First-principles data

- RuO4 adsorbed on an isolated graphene sheet, molecularly adsorbed at 0.77 per nm²: r²SCAN+rVV10 total Bader charge summed over the adsorbate atoms, net of nuclear charge -0.26 e, ΔWF on adsorption 1.21 eV